DFT results

With TASK on r2SCAN+rVV10 geometries, we obtain for HfS2 in space group P-3m1 doped to 1.7×10²¹ cm⁻³ with Ta on the Hf sublattice (11.1% of sites) (bulk layered compound, periodic impurities in the neutral charge state, lattice vectors from r2SCAN+rVV10 before doping, SOC off) (remark: not checked against measurements; its carriers are neither clearly free nor bound) a theoretical mean energy of the majority-spin Ta d level in the gap relative to the VBM of 1.77 eV, a theoretical majority-spin in-gap Ta d level, bottom relative to E_VBM of 1.46 eV, a theoretical highest energy of the majority-spin Ta d-like gap state above the top of the valence band of 2.05 eV, a filling of the majority-spin Ta d level in the gap of 30 % and a Ta site-projected fraction of the majority-channel Ta d-like gap level of 54 %.